Compound & Space group & Theory & Volume [Å³ per atom] \\
\hline
nickel platinum silicide (NiPt$_6$Si$_2$) & C2/m & DFT-r2SCAN & 14.2 \\